Simulation summary

the aqueous cleavage of the Si-O bond of Si(OSiH3)F2-OSiH3 (a cluster model of SiO2) by HCl, 3 further explicit waters, etchant at 1 mol/L, its parts already together, associative path; LC-ωPBE-D3(BJ)/SMD//B3LYP-D4 (remark: this method missed its lab check); Gibbs energy barrier at 25 °C (largest rise from the reactants or any minimum reached first) 93.5 kJ/mol; log10 of the Eyring rate per bond in s⁻¹ (25 °C, 1 mol/L of preassociated etchant) -3.6
aqueous cleavage of the Ge-O bond of Ge(GeH3)3-OH (a cluster model of germanium) by H2O2 (keeping its O-O bond), 3 further explicit waters, etchant at 1 mol/L, associative path; r2SCAN-D4/SMD//B3LYP-D4 (remark: this method missed its lab check); Gibbs energy barrier at 25 °C (largest rise from the reactants or any minimum reached first) 85.4 kJ/mol; log10 of the Eyring rate per bond in s⁻¹ (25 °C, 1 mol/L of etchant) -2.2
aqueous cleavage of the Si-O bond of Si(OH)-O at a bridgehead of the cage Si(OSiH2O)3SiH (a cluster model of SiO2) by acid hydrolysis with H3O⁺, 3 further explicit waters, etchant at 1 mol/L, an alternative to the lowest path found, associative path; ωB97M-V/SMD//B3LYP-D4 (remark: this method missed its lab check; probably too high, as the hydronium must stay beside the bond); Gibbs energy barrier at 25 °C (largest rise from the reactants or any minimum reached first) 94.1 kJ/mol
F⁻-assisted Si–Ge hydrolysis step in the aqueous etching of SiGe (modeled by the SiH₂(GeH₃)-GeH₃ cluster), 3 further explicit waters, etchant at 1 mol/L, direct path with no adduct; ωB97M-V/SMD//B3LYP-D4 (remark: this method missed its lab check; ωB97M-V's barriers for Ge and SiGe are far above those from measured etch rates); Gibbs energy barrier at 25 °C (largest rise from the reactants or any minimum reached first) 88.9 kJ/mol; log10 of the Eyring rate per bond in s⁻¹ (25 °C, 1 mol/L of etchant) -2.8; log10 of the second-order Eyring rate constant per bond in L mol⁻¹ s⁻¹ (25 °C, dilute limit) -2.8
Si–Cl bond cleavage in Si(OH)₃-Cl by HF₂⁻ in aqueous solution, 3 further explicit waters, etchant at 1 mol/L, associative path; r2SCAN-D4/SMD//B3LYP-D4 (remark: this method missed its lab check); Gibbs energy barrier at 25 °C (largest rise from the reactants or any minimum reached first) 28.0 kJ/mol; log10 of the Eyring rate per bond in s⁻¹ (25 °C, 1 mol/L of etchant) 7.9
the aqueous cleavage of the Si-C bond of SiF3-CH(SiH3)2 (a cluster model of SiC or SiCO) by OH⁻, 3 further explicit waters, etchant at 1 mol/L, associative path; LC-ωPBE-D3(BJ)/SMD//B3LYP-D4 (remark: this method missed its lab check); Gibbs energy barrier at 25 °C (largest rise from the reactants or any minimum reached first) 137.9 kJ/mol; log10 of the Eyring rate per bond in s⁻¹ (25 °C, 1 mol/L of etchant) -11.4
Si–H bond-breaking reaction of Si(GeH₃)₂(OH)–H, a cluster model for SiGe, with OH⁻(aq), 3 further explicit waters, etchant at 1 mol/L, associative path; LC-ωPBE-D3(BJ)/SMD//B3LYP-D4 (remark: this method missed its lab check); Gibbs energy barrier at 25 °C (largest rise from the reactants or any minimum reached first) 62.5 kJ/mol; log10 of the Eyring rate per bond in s⁻¹ (25 °C, 1 mol/L of etchant) 1.8
the aqueous cleavage of the Si-Si bond of SiH2(SiH3)-SiH3 (a cluster model of silicon) by water (helped by ethylenediamine), 3 further explicit waters, etchant at 1 mol/L, associative path; LC-ωPBE-D3(BJ)/SMD//B3LYP-D4 (remark: this method missed its lab check); Gibbs energy barrier at 25 °C (largest rise from the reactants or any minimum reached first) 81.2 kJ/mol; log10 of the Eyring rate per bond in s⁻¹ (25 °C, 1 mol/L of etchant) -1.4
reaction of the F⁻ anion with SiF₃–SnH₃ (model compound for SiGeSn) that cleaves the Si–Sn linkage in water, 3 further explicit waters, etchant at 1 mol/L, an alternative to the lowest path found, associative path; DLPNO-CCSD(T)/CBS//B3LYP-D4 plus ωB97M-V/SMD solvation (remark: this method missed its lab check; rough, as a constrained structure stands in for a saddle); Gibbs energy barrier at 25 °C (largest rise from the reactants or any minimum reached first) 39.1 kJ/mol
aqueous oxidation of the Si-Sb bond of SiH2(OH)-SbH2 (a cluster model of antimony-doped silicon) by H2O2, 3 further explicit waters, etchant at 1 mol/L, an alternative to the lowest path found, one-step oxidation; LC-ωPBE-D3(BJ)/SMD//B3LYP-D4 (remark: this method missed its lab check); Gibbs energy barrier at 25 °C (largest rise from the reactants or any minimum reached first) 112.5 kJ/mol
HCl attack on a Ga(OH)₂(H₂O)-SbH₂ cluster representing GaSb with Ga–Sb bond rupture in aqueous medium, 3 further explicit waters, etchant at 1 mol/L, its parts already together, a path on which the metal first binds the new group; PBE0-D3(BJ)/SMD//B3LYP-D4 (remark: this method missed its lab check; the metal has fewer neighbors than in many solids, so may react far more easily than its film; the metal may hold too few waters; ωB97M-V's barriers on metals are below measured ones); Gibbs energy barrier at 25 °C (largest rise from the reactants or any minimum reached first) 92.9 kJ/mol; log10 of the Eyring rate per bond in s⁻¹ (25 °C, 1 mol/L of preassociated etchant) -3.5
the aqueous cleavage of the Ge-F bond of Ge(OH)3-F by H3PO4, 3 further explicit waters, etchant at 1 mol/L, associative path; LC-ωPBE-D3(BJ)/SMD//B3LYP-D4 (remark: this method missed its lab check); Gibbs energy barrier at 25 °C (largest rise from the reactants or any minimum reached first) 38.4 kJ/mol; log10 of the Eyring rate per bond in s⁻¹ (25 °C, 1 mol/L of etchant) 6.1
Si(CH₃)₂(OH)–OH + HF (aqueous Si–O cleavage, low-k organosilicate cluster model), 3 further explicit waters, etchant at 1 mol/L, an alternative to the lowest path found, direct path with no adduct; DLPNO-CCSD(T)/CBS//B3LYP-D4 plus ωB97M-V/SMD solvation (remark: this method missed its lab check); Gibbs energy barrier at 25 °C (largest rise from the reactants or any minimum reached first) 108.7 kJ/mol
the aqueous cleavage of the Si-H bond of Si(SiH3)(PH2)(OH)-H (a cluster model of silicon with phosphorus) by F⁻, 3 further explicit waters, etchant at 1 mol/L, an alternative to the lowest path found, associative path; PBE0-D3(BJ)/SMD//B3LYP-D4 (remark: this method missed its lab check); Gibbs energy barrier at 25 °C (largest rise from the reactants or any minimum reached first) 80.2 kJ/mol
solution-phase Si-Si bond oxidation of SiH(OH)₂-SiH₃ (Si cluster model, oxidizer: H₂O₂, solvent: water), 3 further explicit waters, etchant at 1 mol/L, an alternative to the lowest path found, multistep oxidation; LC-ωPBE-D3(BJ)/SMD//B3LYP-D4 (remark: this method missed its lab check); Gibbs energy barrier at 25 °C (largest rise from the reactants or any minimum reached first) 120.4 kJ/mol
Si–O bond cleavage in Si(OH)F₂-OSiH₃ (a cluster model of SiO₂) by H₂PO₄⁻ in aqueous solution, 3 further explicit waters, etchant at 1 mol/L, an alternative to the lowest path found, associative path; r2SCAN-D4/SMD//B3LYP-D4 (remark: this method missed its lab check); Gibbs energy barrier at 25 °C (largest rise from the reactants or any minimum reached first) 38.9 kJ/mol